First-principles data

According to GGA-PBEsol, HfPdCuSn₂ (space group I4̄m2) has a calculated band gap of 0.00 eV. At the GGA-PBEsol level, Ag₄Zn₂Si₂Se₃S₅ (space group P1) (under uniaxial strain of +1.5% in the [100] direction) shows a static dielectric constant of 10.0.